Simulation summary

| Formula | System | Method | Remark | Result |
|---|---|---|---|---|
| reaction Al(iPr-amd)I* → Al(iPr-amd)* + I* on Al/Cu-terminated η2-CuAl(001) (axes b < c < a) | iPr-amd: N,N'-diisopropylacetamidinate | RPBE//rev-vdW-DF2 | this method puts whole depositions too far uphill | ΔrE for separately adsorbed species 0.04 eV |
| SiO2/4H-SiC(11-20) interface | Si atom (bonded to 3 C at 1.84 to 1.87 Å and 1 O at 1.84 Å; 1.9 Å from the defect's centre; 2.3 Å into the 4H-SiC from the interface) at a C vacancy (charge +2; 2.2 Å into the 4H-SiC from the interface) in a stack | HSE06 ΔSCF | atoms' shifts narrowly missed their lab check; one small model of the interface; atoms move off their sites; the frozen core made Si's shifts 12% too large in test molecules | Si 2p XPS chemical shift from the mean binding energy in the defect-free 4H-SiC interior 1.87 eV |
| reaction IrCp(CO)* → Ir(CO)* + (Cp)* on Ir(100) | - | harmonic transition-state theory on optB88-vdW//rev-vdW-DF2 | the same calculation in rev-vdW-DF2 missed its lab check on barriers | log10 of the backward rate constant in site⁻¹ s⁻¹ at 300 °C and unit coverages 1.0 |
| the aqueous equilibrium [Mo(OH)4(H2O)2] + C2H2O4 ⇌ [Mo(C2O4)(OH)2(H2O)2] + 2 H2O | ligand, in any protonation state: oxalate | PBE0-D3(BJ)/SMD//B3LYP-D4 with 12 explicit outer waters | not checked against measurements, and ωB97M-V/SMD's mean absolute error on binding constants is 2.5 log units | logarithm of the equilibrium constant (log_10 K) at 25 °C 13.0 |
| cyclo[C(CH3)CH2CH2CH2CH2] adsorbed on Sc/Si-terminated ScSi(010) (axes c < a < b) | - | rev-vdW-DF2 | - | net Bader charge of the adsorbate -0.71 e; work function change upon adsorption at one adsorbate per 1.16 nm² -0.19 eV; highest unscaled harmonic adsorbate frequency ω_max 2994 cm⁻¹ |
| Ba-substituted perovskite SrTiO3 (4 Ba on Sr sites per 8 formula units) | one quasi-random cell, (111) film at 0% biaxial strain, space group Cc | DFT (PBEsol) | not checked against measurements; for one orientation of the dopants | elastic strain energy relative to the stress-free state -0.1 meV per formula unit; average biaxial stress (+ tensile, − compressive) -0.1 GPa |
| the reaction SiH3Cl* → SiH3* + Cl* on Si-terminated C54-TiSi2(111) precovered with 3.7 N(CH3)2 per nm² | 1.36 nm² cell | RPBE//rev-vdW-DF2 | an adsorbed state may be short-lived; it may split as it lands; the layer rearranges into a higher form than its reference, and a lower one may exist; the reactant is unbound in this method, so this means little | activation energy from the adsorbed reactant 1.30 eV |
| PH3 adsorbed on AlN(10-10), with one NH2 on each top Al and one H on each top N | coverage 1.08 per nm², intact | r2SCAN+rVV10 | - | net Bader charge of the adsorbate -0.01 e; adsorbate-induced shift of the vacuum level 0.15 eV |
| α-quartz SiO2(0001) (9.7 geminal silanols nm⁻²) | band of the O-H stretch of hydrogen-bonded OH bonded to Si (the lower in wavenumber of 2 such; one mode per cell) at the reacting site after the step O-H* + SiMe3(NMe2) → O-SiMe3* + HNMe2, 1.4 nm² cell | rev-vdW-DF2 | such values missed their lab check in r2SCAN+rVV10; the product may have lower forms | harmonic wavenumber 3173 cm⁻¹ |
| F-decorated V_N near the interface between Al2O3 and Al0.25Ga0.75N(0001) | 4.0 Å into the Al0.25Ga0.75N from interface 1, the Ga face, (0001), of Al0.25Ga0.75N against Al2O3 | HSE06 hybrid DFT | one site in one model; a metastable level; this method missed its lab check | +2/+1 CTL relative to the Al0.25Ga0.75N VBM 2.78 eV; +1/0 CTL relative to the Al0.25Ga0.75N VBM 2.22 eV |
| amorphous 1:4:1 indium-gallium-zinc oxide | O atom (neighbours Ga at 1.91 Å (which has 5 O), In at 2.06 Å (5 O), In at 2.15 Å (5 O); 3.54 Å from the defect) at an O vacancy (charge 0; the missing O was bonded to 1 In, 2 Ga and 1 Zn; nearest metals Ga at 1.5 Å, Zn at 1.8 Å, In at 2.3 Å, Ga at 2.8 Å and Zn at 3.1 Å) | HSE06 on r2SCAN geometries | such values missed their lab check; a learned potential made the glass; the sign means little, as η is near 1 | nuclear quadrupole coupling constant C_Q of ¹⁷O -3.85 MHz; electric-field-gradient (EFG) asymmetry η 0.95 |
| reaction Cu(P(CH3)3)(acac)* → Cu(P(CH3)3)* + acac* on Al-terminated θ-CuAl2(001) precovered with 8.2 O per nm² | 1.83 nm² cell, acac: acetylacetonate | rev-vdW-DF2 | this method missed its lab check on clean surfaces' barriers; the surface itself rearranges; the layer rearranges into a lower form than its reference; it may split as it lands; the layer has a lower arrangement that the search missed; the saddle has no imaginary mode on a rigid slab; counts from the reactant's rearranged layer; the search may have missed a lower arrangement of the layer; the saddle is mainly another motion than the bond's breaking | activation energy from the adsorbed reactant 0.09 eV |
| R3m phase of InGaZnO4 with sulfur impurities occupying 1.56% of the oxygen lattice sites (7.7×10²⁰ per cm³) | crystal with Ga and Zn in separate layers, periodic array of neutral dopants, site beside 1 Ga and 3 Zn, at the undoped r2SCAN lattice, site symmetry 3m, no spin-orbit coupling | r2SCAN meta-GGA | not checked against measurements; another form is close in energy, and other methods may prefer it | M_rms·V_cell for dopant scattering of electrons (q = 0.60 Å⁻¹, states 1.09 eV from Ec) 17 eV Å³ |
| wurtzite ZnS alloyed with Mg at 50% of the cation sites | stress-free, one quasi-random Zn24Mg24S48 cell, lowest unconstrained path found for polarization reversal in 48 formula units | r2SCAN+rVV10 | not checked against measurements | energy barrier to polarisation reversal, ΔEb 67.9 meV per formula unit |
| initially clean NbN(100) with 10.3 nm⁻² N exchanged for O | removal of one surface atom as NO(g), 0.78 nm² cell | RPBE//r2SCAN+rVV10 | not checked against measurements; a rebuilt layer, which a real surface needn't reach; an upper bound; r2SCAN+rVV10's magnetism here may be an artefact | removal energy of the most easily removed site found, with surface species providing any ligands 8.42 eV |
| hydroxylated anatase TiO2(001), with 4.7 terminal OH per nm² | Al atom (bonded to 2 C and Cl, and to O of the surface) of intact adsorbed AlMe2Cl, coverage 0.78 per nm² | HSE06 ΔSCF on r2SCAN+rVV10 geometries | not checked against measurements; the real surface's full reconstruction is left out; at best metastable, as a reacted form is lower | ΔBE(Al 2p3/2) vs. Al bonded to 2 C and Cl in AlMe2Cl(g) -2.13 eV |